Computed values

Rh in Fm-3m, cleavage through a sheet of Bi on Rh sites in the (111) plane, 4.0 Bi per nm² or 1 per 4 primitive cells of the plane, neutral cell, cut between atomic planes 2.19 Å apart / r2SCAN+rVV10 on r2SCAN geometries (remark: the same calculation in r2SCAN missed its lab check) / change in relaxed work of separation per Bi atom (bulk-to-surface segregation energy, negative if embrittling): -2.45 eV / relative change in relaxed work of separation with respect to the pure crystal: -29.5 %